Simulation summary

orthorhombic Sn$_2$CaO$_4$ in Imma, orthorhombic, Ga$_{\mathrm{Sn}}$ center (6-fold site), 1 in 8
functional: SCAN+rVV10
remark: doubtful: it includes the strain energy of another functional's geometry
energy of substitution: 0.09 eV

orthorhombic Sn$_2$Pb$_8$Se$_3$S$_3$Te$_4$ in Amm2, orthorhombic
functional: r2SCAN
density ρ: 7.391 g/cm3
mean nearest-neighbor separation: 2.961 angstrom
lattice parameter a: 6.273 angstrom
cell length b: 6.273 angstrom
c lattice constant: 31.27 angstrom
average distance from Se to its 6 nearest neighbors: 3.105 angstrom

monoclinic ZrSe$_2$Cl$_2$ in C2/m, monoclinic, nanosheet, 2 layers
functional: HSE12
ionisation energy: 6.58 eV

trigonal Zn$_2$Mg$_2$S$_3$Te in P3m1, trigonal, neutral V$_{\mathrm{Mg}}$ center (next to 1 S and 3 Te), 32-atom cell
functional: PBEsol+D3(BJ)
remark: doubtful
net spin magnetization integrated over the cell: 0.220 Bohr magnetons
largest local magnetic moment (spin contribution): 0.053 Bohr magnetons

monoclinic Ag$_2$Te$_2$Se in C2/m, monoclinic
functional: vdW-DF2
density of states within about 0.2 eV of the Fermi energy: 0.545 states/eV per atom

rhombohedral CrTi$_3$N$_4$ in R-3m, rhombohedral
functional: r2SCAN
total magnetic moment per atom: 0.27 Bohr magnetons per atom

L12 CrPt3 in Pm-3m, Ag substituting for Cr, 1 in 8
functional: r2SCAN+rVV10
remark: doubtful
net spin magnetization integrated over the cell: 20.17 Bohr magnetons

PtPd9Sn2 in P4/mmm, Si substituting for Sn, 1 in 8
functional: HSE06
density of states within about 0.4 eV of the Fermi energy: 0.504 states/eV per atom